DFT results

r²SCAN gives Cu6GeNbS8 (P6_3mc, No. 186) a first moment of the normalized copper partial phonon density of states of 130 cm⁻¹, a first moment of the normalized germanium partial phonon density of states of 190 cm⁻¹, a first moment of the normalized niobium partial phonon density of states of 233 cm⁻¹ and a first moment of the normalized sulfur partial phonon density of states of 269 cm⁻¹.

r2SCAN+U predicts that SrMo3O6(PO4)2 (P2_1/m, No. 11) has a root-mean-square displacement of Sr along one axis at 298 K of 0.101 angstrom, a root-mean-square displacement of Mo along one axis at 298 K of 0.074 angstrom, a root-mean-square displacement of P along one axis at 298 K of 0.073 angstrom and a root-mean-square displacement of O along one axis at 298 K of 0.109 angstrom.

r²SCAN predicts that Sc4C3 (I-43d, No. 220) has an avg. on-site spring constant k of Sc of 202 N/m and an avg. on-site spring constant k of C of 163 N/m.

r2SCAN + SOC predicts that In4GeS3 (I4/mmm, No. 139) (remark: The undoped crystal's own electrons and holes change the coefficient by 10 μV/K or more up to 10²¹ per cm³ at 300 K, up to 10²¹ at 600 K and up to 10²¹ at 900 K, and the second set's often at heavier doping and lower temperature too. Those values, of which some even have their sign reversed, hang on the overlap, and on giving electrons and holes the same relaxation time. r2SCAN can close a real gap. HSE06 gives these bands no gap) has an intrinsic carrier concentration ni at T = 300 K of 4.2e+21 cm⁻³, an intrinsic carrier concentration ni at T = 600 K of 4.3e+21 cm⁻³ and an intrinsic carrier concentration ni at T = 900 K of 4.3e+21 cm⁻³.